Formula  Symmetry  Case  Method  Remark  Result
(001) C12H8Cl2N4Ni surface  P2_1/c  N-terminated, with C beneath  r2SCAN+rVV10  -  magnetic moment within the atomic spheres of the uppermost Ni atoms 1.59 μ_B
(010) NiUSe3 surface  Pnma  terminated by a half-occupied layer of Ni, with Se beneath  r2SCAN  -  magnetic moment within the atomic spheres of the uppermost U atoms 2.01 μ_B
(112) YCo2AsN surface  Cmcm  CoAs-terminated, with YCo beneath  r2SCAN  -  magnetic moment within the atomic spheres of the uppermost Co atoms 1.49 μ_B
Mg5CoO6  C2/m  (10-1) surface, ending in Mg5CoO6 over Mg5CoO6  r2SCAN+U  -  magnetic moment within the atomic spheres of the uppermost Co atoms 2.59 μ_B
KNaFeSi4O10  P-1  (001) surface, ending in O over O and NaFe  r2SCAN+U  -  magnetic moment within the atomic spheres of the uppermost Fe atoms 3.27 μ_B
GdNiAl2  Cmcm  (100) surface, ending in GdNiAl2 over GdNiAl2  r2SCAN  -  magnetic moment within the atomic spheres of the uppermost Gd atoms 7.18 μ_B
(001) Ba3Ru2O7 surface  I4/mmm  O-terminated, with Ba beneath  r2SCAN  -  magnetic moment within the atomic spheres of the uppermost Ru atoms 1.15 μ_B
(20-1) FeNi surface  C2/m  Ni-terminated, with Fe beneath  r2SCAN  -  magnetic moment within the atomic spheres of the uppermost Ni atoms 0.90 μ_B; magnetic moment within the atomic spheres of the uppermost Fe atoms 3.09 μ_B
(011) double perovskite LiSm2OsO6 surface  -  terminated by a half-occupied layer of Li, with O beneath  r2SCAN  4f moments left out  magnetic moment within the atomic spheres of the uppermost Os atoms 1.27 μ_B
(110) CrNiB3 surface  Cmcm  terminated by a half-occupied layer of Cr, with a half-occupied layer of Cr and Ni beneath  r2SCAN  -  magnetic moment within the atomic spheres of the uppermost Cr atoms 2.68 μ_B
(110) B20 MnGe surface  -  Ge-terminated, with MnGe beneath  r2SCAN  -  magnetic moment within the atomic spheres of the uppermost Mn atoms 3.58 μ_B
(0001) 1T-VS2 surface  -  S-terminated, with V beneath  r2SCAN+rVV10  -  magnetic moment within the atomic spheres of the uppermost V atoms 1.05 μ_B
(150) TlFe2S2 surface  Cmcm  S-terminated, with TlFe2 beneath  r2SCAN  -  magnetic moment within the atomic spheres of the uppermost Fe atoms 3.07 μ_B
(10-10) NiCoAsO6 surface  P-31c  terminated by AsO2 (out of CoAsO4), with CoO2 (out of CoAsO4) and Ni2O4 beneath  r2SCAN  -  magnetic moment within the atomic spheres of the uppermost Co atoms 0.38 μ_B; magnetic moment within the atomic spheres of the uppermost Ni atoms 1.69 μ_B
(100) ZnMnSi2O6 surface  C2/c  O-terminated, with O, Si, a half-occupied layer of O and ZnMn beneath  r2SCAN+U  -  magnetic moment within the atomic spheres of the uppermost Mn atoms 4.11 μ_B
(100) CrSnGeO6 surface  P4_2nm  terminated by 2 O, with O beneath  r2SCAN+U  -  magnetic moment within the atomic spheres of the uppermost Cr atoms 1.59 μ_B
Ce3CI5  P-1  (011) surface, ending in I over I, I, Ce, Ce and CeI  r2SCAN  -  magnetic moment within the atomic spheres of the uppermost Ce atoms 1.14 μ_B
(100) Sr2FeMoO6 surface  I4/m  terminated by a half-occupied layer of O, with a half-occupied layer of O and Sr2FeMoO2 beneath  r2SCAN  -  magnetic moment within the atomic spheres of the uppermost Fe atoms 3.31 μ_B
(100) UAs2 surface  P4/nmm  UAs2-terminated, with UAs2 beneath  r2SCAN  -  magnetic moment within the atomic spheres of the uppermost U atoms 2.10 μ_B
BaY2CoO5  Pnma  (100) surface, ending in 2 O over Y  r2SCAN+U  -  magnetic moment within the atomic spheres of the uppermost Co atoms 2.47 μ_B
(101) Ti2V2Ru surface  I4/mmm  terminated by a half-occupied layer of Ru, with V beneath  r2SCAN  -  magnetic moment within the atomic spheres of the uppermost V atoms 2.00 μ_B
(111) Ba3AlO surface  Pm-3m  terminated by a half-occupied layer of O, with Ba3Al beneath  r2SCAN+rVV10  -  magnetic moment within the atomic spheres of the uppermost Al atoms 0.30 μ_B
K3Mo2Br9  P63/m  (10-10) surface, ending in half a plane of KBr over Br  r2SCAN+U+rVV10  -  magnetic moment within the atomic spheres of the uppermost Mo atoms 2.22 μ_B
(10-10) EuIn2P2 surface  P6_3/mmc  terminated by In (out of InP), with P (out of InP) and Eu beneath  r2SCAN+rVV10  -  magnetic moment within the atomic spheres of the uppermost Eu atoms 6.75 μ_B
U2Co2Al  P4/mbm  (100) surface, ending in half a plane of Al over Co  r2SCAN  -  magnetic moment within the atomic spheres of the uppermost U atoms 1.87 μ_B
(001) K2MnF4 surface  I4/mmm  F-terminated, with K beneath  r2SCAN+U  -  magnetic moment within the atomic spheres of the uppermost Mn atoms 4.21 μ_B
(100) Nb2FeB2 surface  P4/mbm  terminated by a half-occupied layer of Fe, with B beneath  r2SCAN  -  magnetic moment within the atomic spheres of the uppermost Fe atoms 2.82 μ_B
(10-10) Sr3CrTi2O9 surface  P-3m1  terminated by a half-occupied layer of O, with SrTiO beneath  r2SCAN  -  magnetic moment within the atomic spheres of the uppermost Cr atoms 1.38 μ_B
(010) Ba6Mn5O16 surface  Cmce  terminated by BaO (out of BaMnO), with MnO, 2 O, BaO, Mn (out of BaMnO) and BaO beneath  r2SCAN+U  -  magnetic moment within the atomic spheres of the uppermost Mn atoms 2.45 μ_B
(110) α-MnSO4 surface  -  O-terminated, with S and 2 O beneath  r2SCAN+U  -  magnetic moment within the atomic spheres of the uppermost Mn atoms 4.11 μ_B
(0001) MnPdTeO6 surface  P-31c  terminated by a half-occupied layer of Mn, with 3 O beneath  r2SCAN+U  -  magnetic moment within the atomic spheres of the uppermost Mn atoms 3.97 μ_B
(110) Cs2TaCl6 surface  Fm-3m  terminated by 2 Cl, with Cs2TaCl2 beneath  r2SCAN+rVV10  -  magnetic moment within the atomic spheres of the uppermost Ta atoms 0.53 μ_B